First-principles data

## hydroxylated low-quartz SiO2(0001) with 9.7 geminal Si-OH per nm², etch step (*O)2Si(OH)2 + HF(g) → (*O)SiF(OH)2 + *OH (HF breaking the Si-O back bond), 1.44 nm² supercell
r2SCAN+rVV10 results
silicon-fluorine distance in the transition-state geometry, for the bond that forms: 1.89 Å
oxygen-hydrogen distance in the transition-state geometry, for the bond that forms: 1.06 Å
F-H separation at the saddle point (bond broken in the reaction): 1.33 Å
Si-O separation at the saddle point (bond broken in the reaction): 1.79 Å
lower bound on the imaginary frequency of the transition state: 310 cm⁻¹

## bare ruthenium(0001), reaction Ru(EtCp)2 → C14H17Ru* + H* (by C-H scission; Ru(EtCp)2 = bis(ethylcyclopentadienyl)ruthenium) at a full inhibitor layer of ethanol (bound by EtOH → C2H5O* + ½ H2; 5.7 per nm²), surface cell area 1.57 nm²
rev-vdW-DF2//r2SCAN+rVV10 results
remark: not checked against measurements; the inhibitors move aside, over an unknown barrier
apparent activation energy relative to the separated reactants: 1.09 eV
activation barrier relative to the adsorbed state: 1.65 eV
increase in TS energy caused by the inhibitor, relative to the uninhibited surface, each at its best site: 2.93 eV
energy change of reaction from isolated reactants to adsorbed products: 0.24 eV

## [Sn(H2O)5]²⁺ complex in water, roughly square pyramidal, singlet
B3LYP-D4/C-PCM with no outer waters results
shortest bond distance between tin and an aqua ligand: 2.319 Å
maximum Sn–O distance to coordinated water: 2.507 Å

## wurtzite-type GaN with beryllium substituted on 8.33% and zirconium on 8.33% of the cation sites, relaxed lattice parameters and positions (zero stress), one Ga40Be4Zr4N48 SQS, no configurational averaging
DFT (PBEsol) results
remark: not checked against measurements
a-axis lattice parameter: 3.191 Å
c-axis length: 5.157 Å

## decomposition of chemisorbed or physisorbed CH3CCHC(CH3)O to surface-bound CH3CCHCCH3 and O on Al/Ir-terminated IrAl(110)
harmonic transition-state theory on rev-vdW-DF2 results
remark: this method missed its lab check on barriers
log10 of the forward rate constant in s⁻¹ at 200 °C: 7.9
log10 of the forward rate constant in s⁻¹ at 300 °C: 8.7
log10 of the forward rate constant in s⁻¹ at 400 °C: 9.3
lg(k_rev/s⁻¹) at 300 °C, site-normalised, unit coverages: 3.4

## AlN(10-10), with one NH2 on each top Al and one H on each top N, C atom (in C2H7AlN; bonded to 3 H and C) of the adsorbed product of the step N-AlEt2* + NH3 → N-AlEt(NH2)* + C2H6 (earlier: AlEt3 monomer binds at N-H and loses Et as C2H6), coverage 1.08 per nm²
PBEsol ΔSCF on r2SCAN+rVV10 geometries results
remark: its lab check passed, but had no case like this; the product may have lower forms
C 1s XPS binding energy referred to the vacuum level of the surface before adsorption and calibrated to a single measured peak: 289.13 eV

## Al(CH3)* + H* → Al* + CH4* on the Al-terminated RuAl(100) surface
harmonic transition-state theory on RPBE//rev-vdW-DF2 results
lg(k_rev/s⁻¹) at 300 °C, site-normalised, unit coverages: -4.5

## (111)-oriented CaF2 surface, reaction Ca* + 2 F* + HBr(g) → Ca vacancy + CaFBr(g) + HF(g) at a top Ca atom (originally bonded to 7 F), 1.52 nm² supercell
ωB97M-V//r2SCAN+rVV10 results
remark: r2SCAN+rVV10 missed its lab check on which materials etch
net reaction energy per atom removed: 6.23 eV

## amorphous In-Ga-Zn-O (In:Ga:Zn = 4:1:1), In atom (neighbours O at 2.10, 2.12, 2.13, 2.15, 2.33 and 2.51 Å; nearest metal Ga at 3.09 Å; 3.2 Å from the defect) at interstitial H (charge +1; as a hydroxyl; nearest metals Ga at 2.4 Å, In at 2.6 Å, In at 2.6 Å, In at 2.9 Å and Ga at 3.2 Å)
r2SCAN ΔSCF results
remark: not checked against measurements; a learned potential made the glass; without the cell's charged background, about 0.2 eV higher per unit of positive charge
EB(In 3d) − ⟨EB(In 3d, defect-free film)⟩: 0.21 eV

## fluorosilicate glass (SiOF) with 7% F (modelled as Si36F8O68), reaction Si-F + H2O → Si-OH + HF of one molecule with one Si-F bond, at one 1.59 Å bond picked for a low transition state, with the attacked Si bonded to 1 F and 3 O, and the leaving F to 1 Si
rev-vdW-DF2 on r2SCAN+rVV10 geometries results
remark: not checked against measurements; the glass is a bond-switching model
E(pre-reaction complex) − E(empty glass) − E(free molecule): -0.31 eV

## tetragonal P4mm PbTiO3(001) ferroelectric capacitor with Pt(001) electrodes under short-circuit boundary conditions, 17 cation planes thick, ending in PbO, fcc Pt strained to fit the film, abrupt single-domain model, with Ca in place of all the outermost cations at its top interface, polarized away from the top interface
RPBE on r2SCAN+rVV10 geometries results
remark: not checked against measurements
out-of-plane electric field in the film (negative when opposite to the polarization): -1.4 MV/cm

## decomposition of surface-bound BBB to surface-bound B2 and boron adatom on Ir(211)
harmonic transition-state theory on rev-vdW-DF2 results
remark: this method missed its lab check on barriers; the saddle has no imaginary mode on a rigid slab; the surface itself rearranges; the barrier may be too low, as DFT didn't follow the whole path
log10 of the forward rate constant in s⁻¹ at 200 °C: 10.3
log10 of the forward rate constant in s⁻¹ at 300 °C: 10.7
log10 of the forward rate constant in s⁻¹ at 400 °C: 11.0
lg(k_rev/s⁻¹) at 300 °C, site-normalised, unit coverages: 3.0

## amorphous InGaZnO4, Ga atom (bonded to 5 O; 3.92 Å from the defect) at an O vacancy holding two H (charge 0; as two H on metals; the missing O was bonded to 1 In and 2 Ga; nearest metals Ga at 2.0 Å, Ga at 2.0 Å, In at 2.4 Å, Zn at 2.9 Å and Zn at 3.0 Å)
r2SCAN meta-GGA results
remark: such values missed their lab check; a learned potential made the glass
⁷¹Ga quadrupole coupling C_Q (eQV_zz/h): 20.2 MHz
EFG asymmetry parameter η: 0.18

## diamond cubic Si [Fd-3m], S on Si's site next to Sb on Si's site, charge +1, atom: S with 3 Si at 2.29 Å, part of the defect
r2SCAN ΔSCF results
remark: such values missed their lab check, which had only other elements; one k-point can split like atoms by about 0.3 eV; less sure, as charge may have moved towards the hole
ΔEB(S 2p) relative to S_Si (q = 0): 0.14 eV
final-state contribution to the S 2p core-level shift relative to S on the Si site in charge state 0: 0.29 eV

## bare Mo(110), O atom (bonded to C, and to 2 Mo of the surface; one of 2 alike) of intact adsorbed CO2, coverage 0.89 per nm²
r2SCAN ΔSCF on r2SCAN+rVV10 geometries results
remark: at best metastable, as a reacted form is lower
O 1s core-level binding energy relative to EF (calibrated against one experimental peak): 531.00 eV

## gas-phase dissociative electron attachment e⁻ + HfCp2(OMe)2 → HfCp2(OMe)⁻ + OCH3
PBE0-D3(BJ)//ωB97X-D3(BJ) results
remark: not checked against measurements
Eth (thermochemical, 0 K): 4.09 eV

## CH3CHCH2* -> CH3CHCH* + H* on PtSi(011) with Si termination, in the b < a < c setting
rev-vdW-DF2 results
remark: not checked against measurements
surface reaction energy ΔE, each adsorbate in its own cell: 0.25 eV

## two-atom system of uncharged Mg and La in free space, lowest electronic state found, relative to the separated-atom limit
scalar-relativistic r2SCAN results
remark: not checked against measurements; r2SCAN's free La atom has a configuration that isn't the lowest in CCSD(T)
pair interaction energy at an interatomic distance of 0.9 Å: 175.5 eV
pair interaction energy at an interatomic distance of 1 Å: 119.9 eV
pair interaction energy at an interatomic distance of 1.1 Å: 85.63 eV
pair interaction energy at an interatomic distance of 1.2 Å: 62.63 eV
pair interaction energy at an interatomic distance of 1.3 Å: 45.53 eV
pair interaction energy at an interatomic distance of 1.4 Å: 32.48 eV

## a-Si:H with 10 at.% H (H12Si108 model), reaction Si-H + HF → Si-F + H2 of one molecule with one Si-H bond, at one 1.49 Å bond picked for a low transition state, with the attacked Si bonded to H at 1.49, H at 1.49, Si at 2.30 and Si at 2.30 Å, and the leaving H to Si at 1.49 Å, the 2nd of 2 such
PBE0-D3(BJ) on r2SCAN+rVV10 geometries results
remark: barely checked against measurements; a learned potential made the glass; other bonds change too; probably about 0.2 eV too low, to judge by coupled cluster on molecules; the highest of 2 saddles
E_act with respect to the molecule's most favorable state next to the bond: 1.51 eV

## ZrN [#225], Mo(i) migration
r2SCAN meta-GGA results
Bader charge on Mo at the saddle point: 0.15 e
magnetic moment of Mo at the transition state: 0.0 μB
defect relaxation volume in the saddle-point configuration: 26.1 Å3
minimum Mo-N distance at the transition state: 2.06 Å
minimum Mo-Zr distance at the transition state: 2.26 Å

## the reaction AlH(CH3)2Cl* + TiCl3* → Al(CH3)2Cl* + TiHCl3* on Al-terminated Al3Ti(110)
optB88-vdW//rev-vdW-DF2 results
remark: this method puts whole depositions too far uphill; an adsorbate has partly split
surface reaction energy ΔE, each adsorbate in its own cell: -0.23 eV

## hydroxylated m-ZrO2(-111) with 4.5 × 10¹⁴ bridging OH/cm², reaction C4H9S* + H2O → BuSH + OH* at a full inhibitor layer of butanethiol (bound by BuSH + OH* → C4H9S* + H2O; 3.0 per nm²), supercell area 1.33 nm², p_gas = 10 Pa
transition-state theory on rev-vdW-DF2//r2SCAN+rVV10 results
remark: r2SCAN+rVV10 missed its lab check on layers' densities and losses
activation energy for reaction out of the adsorbed state from the Arrhenius equation at 250 °C: 0.45 eV
log10 of the first-order rate constant for reaction of the adsorbed species, in s⁻¹, at 250 °C: 8.0
log10 of the reverse rate constant in s⁻¹ at 250 °C: 10.8
activation energy from the local Arrhenius slope for gaseous product desorption at 250 °C: 0.83 eV
log10 k_des (k_des in s⁻¹) for the gaseous product at 250 °C: 9.7
log10 of the reaction probability at 250 °C: -2.8

## two-atom system of uncharged Mo and Hf in free space, lowest-energy state found, zero impact parameter, as a function of c.m. collision energy
scalar-relativistic PBE0 results
remark: not checked against measurements; lacks spin-orbit coupling, which matters here
minimum approach distance at an energy of 1 eV: 1.772 Å
minimum approach distance at an energy of 3 eV: 1.698 Å
minimum approach distance at an energy of 10 eV: 1.552 Å
minimum approach distance at an energy of 30 eV: 1.372 Å
minimum approach distance at an energy of 100 eV: 1.144 Å

## sphalerite-structure ZnO:Be (8.33 at.% of cations), relaxed lattice parameters and positions (zero stress), one Zn44Be4O48 SQS, no configurational averaging
r2SCAN+rVV10 results
remark: not checked against measurements
a-axis lattice parameter: 4.472 Å

## amorphous Ta2O5 film surface with an areal OH density of 4.7/nm², bis(2,4-dimethylpentadienyl)ruthenium adsorbed, supercell area 1.27 nm², p_gas = 10 Pa
transition-state theory on r2SCAN+rVV10 results
remark: not checked against measurements; one patch of a glass that a learned potential made; the slab has a lower form
lg θeq for molecular adsorption at 250 °C, with no reactions considered: -1.9

## unsupported (001) nanosheet comprising 4 cationic layers of orthorhombic Pca21-Hf0.5Zr0.5O2, P ∥ c, alt. Hf/Zr planes, F⁻ ads. on (+) face, O swapped for F on (−) face, 1 each per 26 Å²
r2SCAN on r2SCAN+rVV10 geometries results
remark: not checked against measurements
γ_surf (mean of both faces, relative to the crystal and free HF and H2O at 0 K): 1.04 J/m2
formation energy relative to bulk monoclinic P21/c and gas-phase HF and H2O at 0 K: 486.6 meV per cation
parent bulk phase energy with the monoclinic (P21/c) bulk set to zero: 55.3 meV per cation
vacuum-level shift on going from the negatively to the positively polarised face: -1.02 eV

## tetragonal P4mm KNbO3(001) ferroelectric capacitor with Ag(001) electrodes under short-circuit boundary conditions, film of 16 cation planes, NbO2 (bottom) and KO (top) terminations, fcc Ag electrodes coherently strained to the film, sharp interfaces, monodomain, spontaneously switched from P down to P up
PBEsol on r2SCAN+rVV10 geometries results
remark: not checked against measurements; sensitive to the k-mesh; carriers spilled into the film in r2SCAN+rVV10, so barriers and fields reflect a pinned band edge, not the interface
out-of-plane electric field in the film (negative when opposite to the polarization): 3.6 MV/cm

## the aqueous cleavage of the B-O bond of B(OH)2-OPO(OH)2 (a cluster model of borophosphosilicate glass) by F⁻, 3 further explicit waters, etchant at 1 mol/L, associative path
PBE0-D3(BJ)/SMD//B3LYP-D4 results
remark: this method missed its lab check
Gibbs free energy of the reactant complex relative to the separated reactants at 25 °C: -36.2 kJ mol⁻¹
first transition-state free energy with respect to infinitely separated reactants (boron–fluorine bond formation and hydrogen transfer, 25 °C): -1.9 kJ mol⁻¹
Gibbs energy of the addition intermediate at 25 °C measured from the isolated reactants: -42.2 kJ mol⁻¹
ΔG of TS2 vs. separated reactants (B–O cleavage, 25 °C): -7.2 kJ mol⁻¹
Gibbs free energy of the product complex relative to the separated reactants at 25 °C: -47.4 kJ mol⁻¹

## O vacancy in amorphous In–Zn–O with a cation ratio In:Zn of 1:3, EF = E_CBM, μ = ½E(O2)
HSE06 (relaxed in HSE06) results
remark: a learned potential made the glass; not checked against measurements; some of its traps are shallow in r2SCAN, and may ionise in a larger cell
standard deviation of the site-dependent formation energy for the charge state q = 0: 0.34 eV

## non-crystalline Ga-Zn oxide of metal composition Ga:Zn = 1:5, Zn atom (bonded to 4 O; 3.62 Å from the defect) at an O vacancy (charge 0; the missing O was bonded to 1 Ga and 2 Zn; nearest metals Ga at 1.6 Å, Zn at 1.6 Å, Zn at 1.7 Å, Zn at 3.2 Å and Ga at 3.3 Å)
HSE06 on r2SCAN geometries results
remark: such values missed their lab check; a learned potential made the glass
nuclear quadrupole coupling constant C_Q of ⁶⁷Zn: 23.7 MHz

## amorphous In-Ga-Zn-O (In:Ga:Zn = 2:1:1), In atom (with a share of the trapped electrons; neighbours O at 2.13, 2.22, 2.26 and 2.29 Å; nearest metal In at 2.87 Å; 1.71 Å from the defect) at an O vacancy (charge 0; the missing O was bonded to 3 In; nearest metals In at 1.7 Å, In at 1.9 Å, In at 2.3 Å, In at 3.1 Å and Ga at 3.3 Å)
r2SCAN meta-GGA results
remark: not checked against measurements; a learned potential made the glass; with the core hole its sign may differ
initial-state ΔBE(In 1s) vs. the In mean in the defect-free film: 0.28 eV
initial-state In 1s core-level shift (CLS) from the same atom's binding energy in the pristine structure: 0.24 eV

## CH3 adsorbed on the W(110) surface
detailed balance with unit sticking on rev-vdW-DF2 results
remark: this method missed its lab check on binding energies
desorption rate constant at 200 °C, log10(k/s⁻¹): -11.5
desorption rate constant at 300 °C, log10(k/s⁻¹): -6.5
desorption rate constant at 400 °C, log10(k/s⁻¹): -3.1